Simulation summary

| crystal | case | method | remark | QCC C_Q for In-115 [MHz] |
|---|---|---|---|---|
| amorphous phase of InGaZnO4 (270 K/ps quench) | In atom (bonded to 5 O at 2.07 to 2.21 Å), defect-free quenched configuration #7 | LAK on r2SCAN geometries | such values missed their lab check, which had only other elements; a learned potential made the glass | 129 |